Calculated properties

With sX-LDA, we obtain for GeSi2 in I41/amd a calculated minimum direct energy gap of 0.728 eV.